Calculated properties

| compound | space group | case | functional | remark | result |
|---|---|---|---|---|---|
| ScY2AlN4 | P-42m | - | DFT-PBE | - | elastic modulus C13 118.3 GPa; elastic modulus C33 138.7 GPa; elastic modulus C44 53.77 GPa |
| NdS | Fm-3m | +2.4% uniaxial strain along [001], other dimensions held | CHGNet 0.3.0 (machine-learned potential) | without LO-TO splitting | highest Γ-point phonon frequency 196 cm^-1 |